DFT results

In the lab, undoped TiO2 (anatase, I41/amd) shows a band gap of 3.2 eV. We ran r²SCAN on a Sc-for-Ti substitution (Sc_Ti) in anatase titanium dioxide in I41/amd (1 out of 10) and found that its theoretical widest gap near the Fermi level is 2.651 eV and its theoretical gap between filled and empty levels is 0.000 eV.

When the (110) face of BaScAuS3 in Cmcm (film 7.6 angstroms in thickness) is calculated with HSE, the ionization energy is 5.6 eV.

We ran GGA-PBEsol on a Sn-for-I substitution (Sn_I) (site 1 of 2) in RbAuI4O12 in C2 (1 out of 8) and found that its lattice constant a is 13.12 Å, its lattice constant b is 5.858 Å, its lattice constant c is 7.764 Å, its mean distance from the doped site to its 3 nearest neighbours is 2.025 Å and its change in volume per atom is -2.178 %.

When the (001) face of marcasite-type ruthenium dinitride (film 6.7 angstroms in thickness) is calculated with GGA-PBEsol, the surface energy is 1.7 J/m2.

We ran MACE-MPA-0 (machine-learned potential) on VAl2Fe in Fmmm and found that its volume is 13 Å³/atom.

When the (110) face of WFe2Al in P4/mmm (film 8.1 angstroms in thickness) is calculated with GGA-PBEsol, the theoretical band gap is 0.0 eV.

When CaIrGaSn in Cmc21 is calculated with GGA-PBEsol, the volume is 20 Å³/atom.

When the (11-20) surface of W2Al in P-3m1 (8.9 Å film) is calculated with HSE, the density of states within about 0.2 eV of the Fermi level is 0.498 states/eV per atom.

We ran GGA-PBEsol on MgRh4Zn3 in R-3m and found that its bulk modulus is 179 GPa.

We ran SevenNet-l3i5 (machine-learned potential) on a neutral Al monovacancy (V_Al) (next to 2 Al) in Y3CuAl3 in P-1 (28 atoms per supercell, pure elements as reference) and found that its defect formation energy is 1.5 eV.

When a Sb-for-Se substitution (Sb_Se) (3-fold site) in gallium(III) selenide in I41md (1 out of 24) is calculated with r2SCAN+rVV10, the substitution energy is 2.1 eV.

We ran r²SCAN on a Sn-for-In substitution (Sn_In) (site 1 of 3) in PdIn6 in P4/mmm (1 out of 24) and found that its density of states within about 0.4 eV of the Fermi level is 0.436 states/eV per atom.

When a Sb-for-P substitution (Sb_P) (site 2 of 2) in CsP2H3O6 in P-1 (1 out of 4) is calculated with GGA-PBEsol, the lattice constant a is 7.588 Å, the lattice constant b is 7.770 Å, the lattice constant c is 8.100 Å, the mean distance from the doped site to its 3 nearest neighbours is 1.920 Å and the change in volume per atom is 6.870 %.

When a Zr-for-Ti substitution (Zr_Ti) in TiNb2Ga2 in P4/mbm (1 out of 6) is calculated with r²SCAN, the density of states within about 0.4 eV of the Fermi level is 0.703 states/eV per atom.

We ran AM05 on Cu5Al11 in P4mm and found that its density of states within about 0.4 eV of the Fermi level is 0.337 states/eV per atom.

When the (10-10) face of Ti3Co2Ga3 in P-62m (film 17.1 angstroms in thickness) is calculated with r²SCAN, the work function is 4.1 eV.

When an In-for-Pb substitution (In_Pb) in beta-LiPb in Pm-3m (1 out of 16) is calculated with OFR2 (remark: doubtful: it includes the strain energy of another functional's geometry), the substitution energy is 0.0 eV.

When Hf5Si4 in P41212 is calculated with PET-MAD-S 1.6 (machine-learned potential), the energy of formation is -0.8 eV/atom.

When a (10-10) film of Sc3RhNi2Sn3 (around 13 Å in thickness, indices relative to the ordered structure's axes, outermost Sc exchanged for Hf) is calculated with GGA-PBEsol, the density of states within about 0.2 eV of the Fermi level is 0.638 states/eV per atom.

We ran r²SCAN on a neutral Ba monovacancy (V_Ba) in NaBa2Ta3O9 in P-3m1 (30 atoms/cell) and found that its mean outward shift of the defect site's first shell of neighbours is 0.019 Å and its largest shift of a host atom is 0.248 Å.

We ran HISS on Pd9CuZn2 in P4/mmm and found that its density of states within about 0.4 eV of the Fermi level is 0.591 states/eV per atom.

We ran HSE on delafossite copper aluminum oxide in R-3m and found that its theoretical widest gap near the Fermi level is 3.476 eV and its theoretical gap between filled and empty levels is 3.476 eV.

We ran r²SCAN on a Ca-for-Tl substitution (Ca_Tl) (4-fold site) in Tl4ZrS4 in C2/m (1 out of 12) (remark: doubtful) and found that its net spin moment of the cell is 0.365 μB and its largest spin moment on one atom is 0.073 μB.

When a S-for-Se substitution (S_Se) (site 1 of 2) in cadmium selenide in Pmmn (1 out of 12) is calculated with r2SCAN+rVV10, the substitution energy is -0.2 eV.

When the (001) face of BaMgAg in Pnma (film 4.5 angstroms in thickness) is calculated with r²SCAN, the surface energy is 0.5 J/m2.

When a Sc-for-La substitution (Sc_La) in LaCuO3 in R-3c (1 out of 8) is calculated with r2SCAN+SOC (remark: doubtful: it includes the strain energy of another functional's geometry), the substitution energy is 1.6 eV.

We ran HSE on a Cl-for-Se substitution (Cl_Se) (site 1 of 2) in Nb2MoSe2Te4 in P3m1 (1 out of 8) (remark: doubtful: the cells may differ in a second way, such as a distortion that only some of them made, so their differences needn't come from the stated change) and found that its density of states within about 0.4 eV of the Fermi level is 0.511 states/eV per atom.

When the (11-20) face of In2Ga2PSb3 in P3m1 (film 8.7 angstroms in thickness) is calculated with HISS+SOC, the theoretical band gap is 1.5 eV.

We ran r²SCAN on the (100) face of LuZnSn2 in P4/nmm (film 4.3 angstroms in thickness) (remark: doubtful) and found that its density of states within about 0.2 eV of the Fermi level is 0.460 states/eV per atom.

When SrCaMgAsSb in Cmc21 is calculated with GGA-PBEsol, the transverse speed of sound in a polycrystal is 2.473 km/s and the elastic Debye temperature is 266.9 K.

When a Te-for-Bi substitution (Te_Bi) in wurtzite indium bismuthide (1 out of 18) is calculated with r²SCAN, the substitution energy is -0.3 eV.

We ran HSEsol on the (110) face of HfTi2C3 in I4/mmm (film 13.3 angstroms in thickness) and found that its theoretical band gap is 0.0 eV.